Calculated properties

bare Ru(10-10) slab, MoO2Cl2 adsorbed on a full inhibitor layer of (dimethylamino)trimethylsilane (bound by SiMe3(NMe2) → SiC5H14N* + ½ H2; 2.2 per nm²), in-plane cell area 0.92 nm² by transition-state theory on rev-vdW-DF2//r²SCAN+rVV10 (remark: not checked against measurements; its electronic state is in doubt; r2SCAN+rVV10's magnetism here may be an artefact; with estimated vibrations) -> Arrhenius activation energy Ea,des for desorption of the intact molecule, T = 400 °C 3.28 eV, log10 of the molecular desorption rate constant in s⁻¹ at 250 °C -14.2, log10 of the molecular desorption rate constant in s⁻¹ at 400 °C -7.2, log10 of the molecular desorption rate constant in s⁻¹ at 550 °C -2.7
pristine TiN(100), full inhibitor layer of tris(dimethylamino)(methyl)silane (bound by SiMe(NMe2)3 → SiC7H20N3* + ½ H2), inhibitor coverage 1.1 nm⁻² (molecules), 1.78 nm² cell by RPBE//r²SCAN+rVV10 (remark: r2SCAN+rVV10 missed its lab check on layers' densities and losses; its electronic state is in doubt; this layer may not form) -> average energy change of the reaction per molecule 1.79 eV
bare Cu(111) slab, reaction [C4H9S]* + Ru(acac)2(CO)2 → acac* + [C4H9S]Ru(acac)(CO)2 (Ru(acac)2(CO)2 = bis(acetylacetonato)dicarbonylruthenium) at a full inhibitor layer of butanethiol (bound by BuSH → C4H9S* + ½ H2; 6.1 per nm²), less one molecule per cell,, surface cell area 1.48 nm², p = 10 Pa by transition-state theory on r²SCAN+rVV10 (remark: not checked against measurements; a lower path may exist; a surface atom is drawn up, over an unknown barrier; an inhibitor lifts off the surface, over an unknown barrier; from a constrained structure, not a true saddle; with estimated vibrations) -> Arrhenius activation energy referenced to the adsorbed state at 250 °C 4.84 eV, log10 of the frequency factor for reaction of the adsorbed molecule in s⁻¹ at 250 °C 12.8, lg(k/s⁻¹) for the reaction starting from the adsorbed state, 250 °C -33.8, log10 of the reaction probability at 250 °C -44.9
amorphous SiO2 film surface with an areal OH density of 4.1/nm², reaction O-H* + MoO2Cl2 → O-MoO2Cl* + HCl at a full inhibitor layer of phenol (bound by phenol + OH* → C6H5O* + H2O; 4.1 per nm²), less one molecule per cell,, in-plane cell area 1.45 nm² by r²SCAN+rVV10 (remark: not checked against measurements; one patch of a glass that a learned potential made; the slab has a lower form) -> ETS relative to the separated reactants 0.94 eV, reaction barrier from the adsorbed state 1.52 eV, ΔE_rxn (separated reactants → adsorbed products) 0.78 eV, E(separated products) − E(separated reactants) 0.34 eV
amorphous HfO2 film surface with an areal OH density of 6.7/nm², reaction O-H* + SiCl4 → O-SiCl3* + HCl, surface cell area 1.19 nm², p = 10 Pa by transition-state theory on optB88-vdW//r²SCAN+rVV10 (remark: r2SCAN+rVV10 missed its lab check on sticking probabilities; a lower path may exist; an adduct forms first, over the path's highest saddle; one patch of a glass that a learned potential made; the saddle may be that of another motion) -> Arrhenius activation energy referenced to the adsorbed state at 250 °C 0.61 eV, lg(k/s⁻¹) for the reaction starting from the adsorbed state, 250 °C 8.4, lg(k_rev/s⁻¹), T = 250 °C 5.7, log10 of the reaction probability at 250 °C -3.0
bare W(110), reaction WF6 → WF5* + F* at a full inhibitor layer of aniline (bound by aniline → C6H6N* + ½ H2; 2.7 per nm²), less one molecule per cell,, 1.48 nm² cell, gas at 10 Pa by transition-state theory on optB88-vdW//r²SCAN+rVV10 (remark: not checked against measurements; with estimated vibrations) -> Arrhenius activation energy referenced to the adsorbed state at 400 °C 0.19 eV, lg(k/s⁻¹) for the reaction starting from the adsorbed state, 400 °C 11.8, lg(k_rev/s⁻¹), T = 400 °C 11.1, log10(forward TOF / s⁻¹) at 400 °C, without the back reaction 4.1